DFT-PBEsol gives Na3Eu2BiS6 (space group C2/m) a mean distance from Eu to its 6 nearest neighbours of 2.784 Å and a mean distance from Bi to its 6 nearest neighbours of 2.798 Å.